{"formula": "BiO₂Ti₂", "sg": "I4/mmm", "xc": "r2SCAN", "formation energy from the elements [eV atom⁻¹]": -2.06}
{"formula": "Rb₂S₃Si", "sg": "C2/m", "xc": "HSE06", "theoretical electronic band gap [eV]": 3.91}
{"formula": "Ba2Ta2O7", "sg": "Cmcm", "xc": "MPB, on r²SCAN+rVV10 with the gap of HSE06", "smallest centre-to-centre separation of a waveguide pair at λ = 450 nm [nm]": 711}
{"formula": "inverse perovskite Ca₃OSn", "xc": "r2SCAN", "bulk modulus B [GPa]": 60}